Simulation summary

- V3ReS6Se2 (Imm2): mBEEF total magnetic moment per atom 0.17 μ_B/atom
- NiRuF6 (P312), -3% uniaxial strain along [1-100]: PBEsol total magnetic moment per atom 0.50 μ_B/atom
- Cr3Rh13 (Amm2): WC total magnetic moment per atom 0.20 μ_B/atom
- hexagonal Ir₃PuB₂ (P6/mmm, hexagonal): r2SCAN+SOC total magnetic moment per atom 0.84 μ_B/atom